Simulation summary

formula  symmetry  system  experimental value  theory  result
chalcopyrite magnesium germanium diphosphide  -  -  MgGeP2 (sphalerite, F-43m): band gap = 2.0 eV  evGW0@r2SCAN  computed smallest direct gap 2.102 eV
PbZn4Te2Se3  Cm, no. 8  using the PbCd4Te2Se3 cell parameters  -  HSEsol+SOC  computed smallest direct gap 1.794 eV
Ge5SSeTe3  Cm, no. 8  +2% (001) biaxial strain, out-of-plane dimension fixed  -  r²SCAN  computed smallest direct gap 0.949 eV
CuAgB2S4  I-4, no. 82  -1.2% (100) biaxial strain  -  r2SCANh  computed smallest direct gap 2.871 eV; energy relative to the unstrained cell 2.112 meV/atom; mean in-plane stress, positive in tension -1.877 GPa